{"compound": "3C-SiC", "system": "Hf_{C} center, neutral, off-site Hf, vacancy–interstitial-like, defect concentration 1×10²⁰ cm⁻³", "method": "HSE06 (partly with r²SCAN force constants) + T-matrix and Boltzmann transport", "remark": "the same calculation in r2SCAN missed its lab check; may not be converged in the phonon mesh; from a small supercell, whose images affect the defect strongly", "lattice thermal conductivity κL at 200 K [W/m·K]": 149, "lattice thermal conductivity κL at 400 K [W/m·K]": 109, "lattice thermal conductivity κL at 600 K [W/m·K]": 88.2}
{"compound": "diamond cubic Si", "space_group": "Fd-3m", "system": "C_{i} center, defect charge +1, spin moment 1 μB, 1×10²⁰ defects per cm³, phonon-electron scattering not included", "method": "r²SCAN + T-matrix and Boltzmann transport", "remark": "this method missed its lab check on dopants that give free carriers; leaves out scattering by the defect's spin or reorientation", "lattice thermal conductivity κL at 200 K [W/m·K]": 113, "lattice thermal conductivity κL at 400 K [W/m·K]": 61.9, "lattice thermal conductivity κL at 600 K [W/m·K]": 43.7}
{"compound": "ZnInGaO4", "space_group": "R3m", "system": "Mg on Zn's site, ordered model, neutral, 1e20 defects/cm³, averaged over directions", "method": "PBEsol (partly with r²SCAN force constants) + T-matrix and Boltzmann transport", "remark": "the same calculation in r2SCAN missed its lab check; the real, disordered material conducts heat much less well", "lattice thermal conductivity κL at 200 K [W/m·K]": 37.5, "lattice thermal conductivity κL at 400 K [W/m·K]": 15.5, "lattice thermal conductivity κL at 600 K [W/m·K]": 9.73}
{"compound": "β-Ga2O3", "system": "Na_{Ga} center, direction-averaged, octahedral Ga position, defect charge -2, N_defect = 1 x 10^20 cm^-3, carrier scattering of phonons omitted", "method": "HSE06 (partly with r²SCAN force constants) + T-matrix and Boltzmann transport", "remark": "the same calculation in r2SCAN missed its lab check on dopants that give free carriers; the defect's scattering is probably a little low", "lattice thermal conductivity κL at 200 K [W/m·K]": 22.9, "lattice thermal conductivity κL at 400 K [W/m·K]": 10.8, "lattice thermal conductivity κL at 600 K [W/m·K]": 7.17}
{"compound": "C", "space_group": "Fd-3m", "system": "interstitial Zn, neutral, 1e20 defects/cm³", "method": "PBEsol (partly with r²SCAN force constants) + T-matrix and Boltzmann transport", "remark": "the same calculation in r2SCAN missed its lab check; from a small supercell, whose images affect the defect strongly", "lattice thermal conductivity κL at 200 K [W/m·K]": 741, "lattice thermal conductivity κL at 400 K [W/m·K]": 374, "lattice thermal conductivity κL at 600 K [W/m·K]": 332}